Computed values

sublimation 1/2 Ga2(C8H15N2)2(Et)4(s) → GaC12H25N2(g) (C8H15N2 has SMILES CCC(C)N=C1CCC[N-]1), molecular crystal, space group P21/c, Z = 2 in the primitive cell, hypothetical structure based on the Al analogue / rev-vdW-DF2 (remark: this method missed its lab check on differences between like compounds; probably too high, as the crystal has no thermal expansion or disorder) / sublimation entropy at 298 K and 1 bar: 257 J/(mol K)
InGaZnO₄ in a low-density amorphous state at 5.24 g/cm³, Ga atom (bonded to 4 O; 3.30 Å from the defect) at interstitial H (charge +1; as a hydroxyl; nearest metals Zn at 2.5 Å, Zn at 2.5 Å, In at 2.8 Å, In at 2.8 Å and Ga at 2.9 Å) / HSE06 on r2SCAN geometries (remark: such values missed their lab check; a learned potential made the glass; includes a lasting rearrangement of the glass) / quadrupole coupling C_Q of ⁷¹Ga: 17.8 MHz
*CH₃CH₂CHCH₂ → *CH₃CHCHCH₂ + *H over Rh(211) / harmonic transition-state theory on rev-vdW-DF2 (remark: this method missed its lab check on barriers) / log10 of the forward rate constant in s⁻¹ (200 °C): 12.6 / log10 of the forward rate constant in s⁻¹ (300 °C): 12.7 / log10 of the forward rate constant in s⁻¹ (400 °C): 12.8 / log10 of the backward rate constant in s⁻¹ (300 °C, per site at unit coverages): 6.5 / log10 of the reaction probability per collision from the gas (300 °C): 0.0
bare monoclinic HfO2(001), ordered monolayer of the amine C8H19N (R-NH2 → RNH2*, R = octyl), 2.53 molecules per nm², 2 per cell / r2SCAN+rVV10 on rev-vdW-DF2 geometries (remark: not checked against measurements; includes a rearrangement of the surface) / reaction energy per molecule (from the uncoated surface and the gas, negative if favourable): -2.50 eV
methylated amorphous SiO2 (a model of SiOCH), with 2.8 Si-CH3 and 1.4 OH per nm², carrying the product of C-H* + RuO4 → C-(RuO4·H)*, reaction RuO2(OH)(μ-O)* + H2 → (RuO2(OH)(μ-O)·H2)* (with its H-H bond parted), surface cell area 1.45 nm² / r2SCAN+rVV10 (remark: one patch of a glass that a learned potential made; the slab may have a lower form) / H-O distance at the transition state (a bond that the reaction forms, shorter of two): 1.48 Å / H-O distance at the transition state (a bond that the reaction forms, longer of two): 1.85 Å / H-H distance at the transition state (a bond that the reaction breaks): 0.83 Å / lower bound on the transition state's imaginary frequency: 573 cm-1
Mo (molybdenum) (Im3̄m, #229), [100] tensile test under a steady hydrostatic tensile preload of 2 GPa, otherwise free to deform, stress and strain zeroed after preloading / r²SCAN / transverse strain (along [010], at 15% tensile strain): -4.1 %
gas-phase oxygen transfer Ir(acac) + N2O → IrO(acac) + N2, acac: acetylacetonate / PW6B95-D3(BJ)//ωB97X-D3(BJ) (remark: the same calculation in ωB97M-V missed its lab check on activation energies; strong spin-orbit coupling is left out) / activation enthalpy at 298 K (from separated reactants, singlet path): -60.8 kJ/mol
alpha-Al2O3 (R-3c), P on Al's site, net spin 0 μB at charge 0 and 1 μB at charge -1 / HSE06 / transition level above valence band (0/-1): 6.11 eV / transition level below conduction band (0/-1): 2.00 eV
scission of surface-bound CCCHCC into surface-bound CHCC and C2 on the Al termination of θ-CuAl₂(001) / harmonic transition-state theory on rev-vdW-DF2 (remark: this method missed its lab check on barriers; the surface itself rearranges) / log10 of the backward rate constant in s⁻¹ (300 °C, per site at unit coverages): 6.6
unimolecular gas-phase decomposition of FeI₂(CO)₂ to FeI₂(CO) + CO / r2SCAN-D4//ωB97X-D3(BJ) (remark: not checked against measurements; a ground state's spin is unsure) / bond dissociation energy at 0 K: 0.90 eV
fluorine–indium neutral-atom pair in isolation, lowest-energy state found, with respect to the isolated atoms / scalar-relativistic Hartree-Fock (remark: not checked against measurements) / interaction energy (0.2 Å apart): 8205.8 eV / interaction energy (0.25 Å apart): 5055.3 eV / interaction energy (0.3 Å apart): 3312.9 eV / interaction energy (0.35 Å apart): 2297.1 eV / interaction energy (0.4 Å apart): 1656.3 eV / interaction energy (0.45 Å apart): 1209.4 eV
the gas-phase dissociative ionization e⁻ + Ru(NMe2)3 → Ru(NMe2)2 + NMe2⁺ + 2 e⁻ / B2GP-PLYP-D3(BJ)//ωB97X-D3(BJ) (remark: not checked against measurements; a ground state's spin is unsure; the ion is taken intact, though it has a lower isomer) / thermochemical threshold energy at 0 K: 11.99 eV
perovskite SrTiO3 with 1 In for Ti and 1 interstitial H in 8 formula units, lowest arrangement found, stress-free, space group P1, pseudocubic axes a ≤ b ≤ c / r2SCAN+rVV10 (remark: not checked against measurements) / lattice constant a: 3.882 Å / lattice constant b: 3.917 Å / lattice constant c: 4.019 Å / volume per formula unit: 61.11 Å³ / mean bond angle at the anions that join octahedra: 167.6 degrees / largest deviation of a cell angle from 90°: 0.1 degrees
aqueous cleavage of the Si-C bond of SiF-CH2 at a corner of the cage Si4(CH2)6, whose other corners bear H (a cluster model of SiC) by water, microsolvated by 3 additional waters, in pure water, associative channel / PBE0-D3(BJ)/SMD//B3LYP-D4 (remark: this method missed its lab check) / Gibbs energy of the reactant complex relative to the separated reactants (25 °C): 20.5 kJ/mol / Gibbs energy of the first transition state relative to the separated reactants (Si-O forms, 25 °C): 127.1 kJ/mol / Gibbs energy of the first intermediate relative to the separated reactants (adduct, 25 °C): 119.1 kJ/mol / Gibbs energy of the second intermediate relative to the separated reactants (adduct, 25 °C): 149.3 kJ/mol / Gibbs energy of the third transition state relative to the separated reactants (Si-C breaks and H transfer, 25 °C): 187.4 kJ/mol / Gibbs energy of the product complex relative to the separated reactants (25 °C): -51.4 kJ/mol
ZnO(101̄0) (wurtzite, clean surface), surface Zn atom (bonded to 3 O, and to Cl of the adsorbate; level with the adsorbate-free surface's top heavy atom; one of 4 alike) beside the adsorbed product of the step HfCl4 → HfCl3* + Cl*, θ = 0.75 nm⁻² / PBEsol ΔSCF on r2SCAN+rVV10 geometries (remark: its lab check passed, but had no case like this; the product may have lower forms) / core-level Zn 2p3/2 binding-energy shift (relative to the substrate's own line): 0.40 eV
[Ru(H₂O)₆]²⁺ + NH₃ ⇌ [Ru(NH₃)(H₂O)₅]²⁺ + H₂O in water / r2SCAN-D4/SMD//B3LYP-D4 with 12 explicit outer waters (remark: the same calculation in ωB97M-V/SMD missed its lab check; the method's mean absolute error on like measurements is 1.9 log units; a structure keeps a stray imaginary mode) / log10 of the binding constant at 25 °C: 9.8
a-In-Ga-Zn-O (In:Ga:Zn = 2:1:3) containing an O_i defect, at a site where it rests at charge 0 as a peroxide ion, with O bonded to Zn at 1.95 Å, Zn at 2.13 Å, In at 2.24 Å, and O bonded to Zn at 2.02 Å, Ga at 2.16 Å, Zn at 2.47 Å / HISS (remark: a learned potential made the glass; not checked against measurements, and a related check on crystals missed; a single hole may be bound too weakly; one site in one model; includes a lasting rearrangement of the glass; a lower form of another sort isn't counted) / effective correlation energy U: -1.52 eV
gas-phase reaction MoO2Br2 + SiH(OSiH3)3 → Mo(OSi(OSiH3)3)(OH)Br2, second reactant: a molecular model of a hydride; surface modeled: silica / transition-state theory with Eckart tunneling on PBE0-D3(BJ)//ωB97X-D3(BJ) (remark: not checked against measurements; needs a change of spin, so may be far slower) / log10 of the rate constant in cm³ molecule⁻¹ s⁻¹ (100 °C, singlet path, high-pressure limit): -37.9 / log10 of the rate constant in cm³ molecule⁻¹ s⁻¹ (200 °C, singlet path, high-pressure limit): -33.3 / log10 of the rate constant in cm³ molecule⁻¹ s⁻¹ (300 °C, singlet path, high-pressure limit): -30.3 / log10 of the rate constant in cm³ molecule⁻¹ s⁻¹ (400 °C, singlet path, high-pressure limit): -28.2
wurtzite polymorph of GaN with As substituting for 2.08 of every 100 anions, unstrained Ga₄₈N₄₇As supercell / LDA (remark: the same calculation in r2SCAN+rVV10 missed its lab check) / optical permittivity perpendicular to c: 5.83 / optical permittivity along c: 6.03
amorphous In-Ga oxide (In:Ga = 1:2), Ga atom (bonded to 4 O; 3.65 Å from the defect) at an O vacancy (charge +2; the missing O was bonded to 1 In and 2 Ga; nearest metals Ga at 1.7 Å, Ga at 1.9 Å, In at 2.2 Å, In at 3.2 Å and Ga at 3.5 Å) / LAK on r2SCAN geometries (remark: such values missed their lab check; a learned potential made the glass) / quadrupole coupling C_Q of ⁷¹Ga: -13.7 MHz
Pd6 cluster adsorbed on monolayer MoS₂, no reaction with the surface / PBEsol (remark: the same calculation in r2SCAN+rVV10 missed its lab check) / energy of the heaped or upright form less the flat-lying form: 0.06 eV
dissociation of adsorbed MoOCl into MoCl* and O* on Si-terminated Mo₃Si(110) / RPBE//rev-vdW-DF2 (remark: this method puts whole depositions too far uphill) / reaction energy (each species adsorbed separately): 0.29 eV
zinc-blende gallium arsenide (F4̄3m, #216), Sb_Ga center, +2 charge state, excluding phonon scattering by free carriers / HSE06 (partly with r2SCAN force constants) + T-matrix and Boltzmann transport (remark: the same calculation in r2SCAN missed its lab check on dopants that give free carriers; the defect's scattering is probably a little low; the change in the bonds probably reaches beyond the atoms calculated; from a small supercell, whose images affect the defect strongly) / lattice thermal conductivity at 300 K (1e17 defects/cm³): 46.2 W/(m K) / lattice thermal conductivity at 300 K (1e18 defects/cm³): 46.0 W/(m K) / lattice thermal conductivity at 300 K (1e19 defects/cm³): 44.6 W/(m K) / lattice thermal conductivity at 300 K (1e20 defects/cm³): 35.6 W/(m K) / lattice thermal conductivity at 300 K (1e21 defects/cm³): 17.5 W/(m K)
perovskite cell of 8 SrTiO₃ units with 4 of its strontium atoms replaced by calcium, one special quasirandom structure, (001) film biaxially strained by +3%, Pm phase, pseudocubic a ≤ b / PBEsol (remark: not checked against measurements; for one orientation of the dopants) / lattice constant a: 3.979 Å / lattice constant b: 3.979 Å / lattice constant c: 3.764 Å / volume per formula unit: 59.58 Å³